Computed values

Q: What does DFT-HSE06 give for Au2In2BiSb in R3m?
A: The computed E_g is 0.00 eV.

Task: estimate the DFT-PBEsol result for BaSrAuSb in F-43m (remark: doubtful).
Answer: static relative permittivity 34.6

Q: What does DFT-HSE06 give for Cd2Hg2ZnSe5 in Cm?
A: The cell volume per atom is 27.9 Å³ per atom.

Q: What does DFT-PBEsol give for Zr2TaMo3 in P2/m?
A: The bulk elastic modulus is 183 GPa.

Task: estimate the DFT-r2SCAN result for HfTiInN in P-3m1.
Answer: electronic DOS in a window of about ±0.2 eV centered on the Fermi energy 0.412 states/eV per atom

Task: estimate the DFT (LDA) result for In2Al5P3As4 in R3m.
Answer: cell volume per atom 22.8 Å³ per atom

Task: estimate the PBE0 result for Sr9PN5 in Cm.
Answer: E_mix (ref. Sr3N2 and Sr3P2, both C2/m) 29.33 meV per atom

Q: What does DFT-r2SCAN give for V2Co3Ni in Cmmm (at 5 GPa)?
A: The softest optical mode frequency at q = 0 (negative if unstable) is 152.3 cm⁻¹.

Task: estimate the OFR2 result for ZrSn2O6 in P-31m.
Answer: electron effective mass 0.37 m_0

Q: What does r2SCAN+D3(BJ) give for alpha-magnesium dichloride (strained +1.8% in shear between [1-100] and [11-20]) (remark: without LO-TO splitting)?
A: The highest phonon wavenumber at q = 0 (without LO–TO splitting) is 351 cm⁻¹.

Q: What does DFT-PBEsol give for RhCo3Zn4 in P4/mmm?
A: The volumetric mass density is 9.455 g/cm3, the mean NN distance is 2.475 angstrom, the lattice parameter along the a axis is 4.057 angstrom, the unit cell dimension c is 5.775 angstrom and the mean distance between the cobalt site and the 8 closest atoms is 2.480 angstrom.

Q: What does DFT-PBEsol give for Nb3TiCN2 in Imm2?
A: The bulk elastic modulus is 270 GPa.

Task: estimate the DFT-r2SCAN result for scandium oxide fluoride in F-43m.
Answer: computed E_g^dir 5.476 eV

Task: estimate the HSE12 result for Pd3Zn in Pm-3m ((001)-plane biaxial strain: +0.75%) (remark: without LO-TO splitting).
Answer: highest phonon wavenumber at q = 0 (without LO–TO splitting) 223 cm⁻¹

Task: estimate the DFT-r2SCAN result for LiCuAl2Se4 in I-42m.
Answer: E_form -0.99 eV per atom

Q: What does r2SCAN+D3(BJ) give for KHBr2 in R-3m?
A: The static relative permittivity is 7.4.

Q: What does N12 give for Na2MgSiSe4 in I-42m (using the Na2CdSiSe4 cell parameters)?
A: The softest optical mode frequency at q = 0 (negative if unstable) is 64.37 cm⁻¹, the orientationally averaged electronic relative permittivity ε_r,∞ is 5.412, the isotropically averaged refractive index n(λ → ∞) is 2.326 and the n_e − n_o is 0.149.

Task: estimate the DFT-PBEsol result for ZrAgCu4 in F-43m.
Answer: softest optical mode frequency at q = 0 (negative if unstable) 116.1 cm⁻¹

Q: What does DFT-r2SCAN give for SrIrO6I in P312?
A: The E_form is -1.25 eV per atom.

Q: What does DFT-r2SCAN give for MgZn4Se2Te3 in R3m (+1% uniaxial strain parallel to [1-100])?
A: The cell volume per atom is 27.2 Å³ per atom.

Task: estimate the DFT-r2SCAN result for InB4P4Sb in I-4 (using the GaB4P4Sb cell parameters).
Answer: mean NN distance 2.040 angstrom and mean distance between the indium site and the 4 closest atoms 2.422 angstrom

Q: What does WC give for ZrMoN in P4/nmm?
A: The electronic DOS in a window of about ±0.2 eV centered on the Fermi energy is 0.429 states/eV per atom.

Q: What does DFT-PBEsol give for Pb4SnS4Se in R-3m ((0001)-plane biaxial strain: -2%)?
A: The cell volume per atom is 25.3 Å³ per atom.

Task: estimate the DFT-PBEsol result for Hf3ScTi4As4 in I4mm.
Answer: C33 280.8 GPa, C44 90.27 GPa, Poisson's ratio from the Hill-averaged bulk and shear moduli 0.262, longitudinal acoustic velocity (polycrystalline average) 5.402 km/s, transverse sound velocity v_t of the polycrystalline aggregate 3.067 km/s and θ_D from elastic constants 395.7 K